{"compound": "thermal ALD of W on W(110) from WOF4, then NH3", "system": "doses: 10 Pa for 2 s then 100 Pa for 10 s, with 5 s purges", "method": "a mean-field microkinetic model on optB88-vdW//rev-vdW-DF2 (worse than guessing on published processes)", "remark": "this model missed its lab check; saturation is unsure, as dense layers rebuild the surface; no growth of W; that may be false, as this functional puts deposition too far uphill", "net growth per cycle (GPC) of W at 300 °C [atoms/nm²]": 0.00, "net growth per cycle (GPC) of W at 400 °C [atoms/nm²]": 0.0085}